Computed values

* R-3 ZnGeO3(0001) on P63/mmc BN(0001): r2SCAN+rVV10 ideal work of separation 0.538 J/m2, minimum atom–atom distance between film and substrate 2.52 Å, interface dipole (ID) 1.02 eV
* P2₁/c TaON (100) covered by R3̄m Sb (0001): r2SCAN+rVV10 (remark: this method failed a lab check: work of separation) ideal work of separation 0.373 J/m2
* Imm2 SrSi6N8(010) on R-3m KHoS2(0001): r2SCAN+rVV10 ideal work of separation 0.213 J/m2, minimum atom–atom distance between film and substrate 2.96 Å, interface dipole (ID) 1.75 eV
* Cmcm Pd₃Te₂ (021) covered by Fm3̄m Pt (100), fit 2: r2SCAN+rVV10 ideal work of separation 2.93 J/m2, minimum atom–atom distance between film and substrate 2.64 Å, junction contact potential 1.02 eV
* Pnnm RuP2(001) on P63/mmc MoTe2(0001): r2SCAN+rVV10 ideal work of separation 0.894 J/m2, minimum atom–atom distance between film and substrate 2.62 Å, interface dipole (ID) 0.420 eV
* I4/mmm WSi₂ (110) covered by P3̄m1 HfTe₂ (0001): r2SCAN+rVV10 ideal work of separation 0.861 J/m2, minimum atom–atom distance between film and substrate 2.73 Å, junction contact potential 0.517 eV
* Fm3̄m HfO₂ (110) covered by Fm3̄m NaI (110), fit 2: r2SCAN+rVV10 ideal work of separation 0.722 J/m2, minimum atom–atom distance between film and substrate 2.25 Å, interface dipole (ID) 0.881 eV
* R3̄m Bi₂Te₂Se (0001) covered by Cmc2₁ Ag₅SbS₄ (110): r2SCAN+rVV10 ideal work of separation 0.251 J/m2, minimum atom–atom distance between film and substrate 3.02 Å, interface dipole (ID) 0.201 eV